Calculated properties

| Compound | System | Theory | Effective coordination number (ECN) of Ba | Average bond length l_av of Ba [Å] | Effective coordination number (ECN) of Hf | Average bond length l_av of Hf [Å] | Effective coordination number (ECN) of Zr | Average bond length l_av of Zr [Å] |
|---|---|---|---|---|---|---|---|---|
| Ba/W co-substituted Pca2₁ Hf0.5Zr0.5O2 (Ba on 3.12% of cation sites, W on 3.12% of cation sites) | zero stress, one Hf15Zr15BaWO64 special quasirandom structure (SQS) | r2SCAN+rVV10 | 6.9 | 2.488 | 6.6 | 2.133 | 6.6 | 2.142 |